First-principles data

r²SCAN predicts that triclinic IrP<sub>2</sub>O<sub>7</sub> [P-1] has a hole effective mass m<sub>h</sub>* at 13° to the [111] axis of 7.5 m0, a hole effective mass m<sub>h</sub>* at 24° to the [1−10] axis of 11 m0 and a hole effective mass m<sub>h</sub>* at 13° to the [11−1] axis of 20 m0.
r²SCAN predicts that trigonal Pm<sub>6</sub>ZnSi<sub>2</sub>S<sub>14</sub> [P3] has a hole effective mass in the ab plane of 3.5 m0 and a hole effective mass along [001] of 2.4 m0.
r2SCAN+rVV10 predicts that orthorhombic Sr<sub>2</sub>HfS<sub>4</sub> [Pbam] has a hole effective mass along the b axis of 0.58 m0, a hole effective mass along [001] of 0.76 m0 and an a-axis hole effective mass of 1.6 m0.
r²SCAN gives orthorhombic RbZnScF<sub>6</sub> [Imma] an a-axis hole effective mass of 1.2 m0.
r²SCAN predicts that Rb2Sr(SeO4)2 [R-3m] has a hole effective mass in the ab plane of 6.2 m0.
r²SCAN gives monoclinic BiNbO<sub>4</sub> [C2] a hole effective mass at 9° from the a* axis of 0.77 m0, a hole effective mass along the b axis of 1.2 m0 and a hole effective mass at 9° from the c axis of 3.6 m0.
r2SCAN+rVV10 predicts that monoclinic C<sub>13</sub>H<sub>19</sub>NO<sub>2</sub> [Cc] has a hole effective mass along [001] of 12 m0.
r2SCAN+rVV10 predicts that monoclinic Y<sub>2</sub>OI<sub>3</sub> [C2/m] has a hole effective mass along the b axis of 2.3 m0 and a hole effective mass at 2° from the c axis of 22 m0.
r2SCAN+U predicts that tetragonal PtCrTaO<sub>6</sub> [P4<sub>2</sub>nm] has a hole effective mass in the ab plane of 5.8 m0 and a hole effective mass along [001] of 6.0 m0.
r²SCAN predicts that rhombohedral RbGa(SeO<sub>3</sub>)(SeO<sub>4</sub>) [R-3m] has a hole effective mass in the ab plane of 1.8 m0.
r2SCAN+rVV10 predicts that monoclinic C<sub>4</sub>H<sub>8</sub>N<sub>2</sub>O<sub>3</sub> [P2<sub>1</sub>] has a hole effective mass m<sub>h</sub>* at 11° to the [10−1] axis of 1.3 m0, a hole effective mass at 21° from the a* axis of 7.7 m0 and a hole effective mass along the b axis of 8.4 m0.
r2SCAN+U predicts that monoclinic Mn<sub>2</sub>SnF<sub>8</sub> [C2/m] has a hole effective mass at 17 degrees from the crystallographic a direction of 3.8 m0, a hole effective mass along the b axis of 8.8 m0 and a hole mass 17° off the ab-plane normal of 26 m0.
r2SCAN+rVV10 gives monoclinic C<sub>6</sub>H<sub>8</sub>BrNO [P2<sub>1</sub>/c] an a-axis hole effective mass of 1.9 m0, a hole effective mass along the b axis of 3.4 m0 and an effective mass of holes along c* of 48 m0.
r2SCAN+U predicts that triclinic YFe<sub>2</sub>O<sub>4</sub> [P-1] has a hole effective mass at 14° from the a* axis of 12 m0.
r²SCAN gives LiNbO3-type ZnSnO3 [R3c] a hole effective mass in the ab plane of 2.8 m0 and a hole effective mass along [001] of 6.3 m0.
r²SCAN predicts that tetragonal Ba<sub>2</sub>EuO<sub>3</sub>Br [P4/nmm] has a hole effective mass in the ab plane of 2.3 m0.
r²SCAN predicts that trigonal CaMg<sub>2</sub>S<sub>3</sub> [P-3m1] has a hole effective mass in the ab plane of 1.6 m0 and a hole effective mass along [001] of 0.42 m0.
r²SCAN gives tetragonal Tb<sub>2</sub>Ge<sub>2</sub>O<sub>7</sub> a hole effective mass in the ab plane of 9.0 m0 and a hole effective mass along [001] of 18 m0.
r2SCAN+rVV10 gives monoclinic Cs<sub>6</sub>HCl<sub>2</sub>F<sub>3</sub> [C2/m] a hole effective mass along the b axis of 6.1 m0 and a hole effective mass along [001] of 30 m0.
r2SCAN+rVV10 predicts that Pb2US4Br [C2/m] has a hole effective mass at 2° from the a* axis of 10 m0, a hole effective mass along the b axis of 12 m0 and a hole effective mass at 2° from the c axis of 35 m0.
r²SCAN gives orthorhombic CaZn<sub>2</sub>TcN<sub>4</sub> [Pmn2<sub>1</sub>] a hole effective mass along [001] of 1.2 m0, a hole effective mass along the b axis of 1.8 m0 and an a-axis hole effective mass of 2.7 m0.
r2SCAN+rVV10 gives KSbH2Br8 [P-1] a hole effective mass m<sub>h</sub>* at 8° to the [1−11] axis of 2.5 m0, a hole effective mass m<sub>h</sub>* at 17° to the [110] axis of 3.8 m0 and a hole effective mass m<sub>h</sub>* at 4° to the [011] axis of 10 m0.
r2SCAN+rVV10 predicts that C3H3O2N4I [P-1] has a hole effective mass m<sub>h</sub>* at 18° to the [10−1] axis of 0.77 m0 and an effective hole mass at 21 degrees from the direction perpendicular to the a–c plane of 2.8 m0.
r²SCAN gives SrZnAsH [P4/nmm] a hole effective mass in the ab plane of 0.54 m0 and a hole effective mass along [001] of 26 m0.